Computed values

Crystal, Space group, Method, Re(ε) at 633 nm, ε2 at 633 nm
FeAgZn2 intermetallic, "R-3m, #166", r2SCAN, -10, 18